Task: estimate the r2SCAN+rVV10 result for tetrakis(dimethylamido)hafnium adsorbed on a full inhibitor layer of 3-hexyne (bound by hexyne → C6H9* + ½ H2; 2.7 per nm²), less one molecule per cell, on bare Cu(111) surface (simulation cell cross-section 1.48 nm²).
Answer: minimum H(molecule)–Cu(surface) distance 2.39 angstrom, height of the precursor Hf atom above the topmost heavy atom of the undisturbed layer 2.4 angstrom and net Bader charge of the adsorbed molecule -0.01 e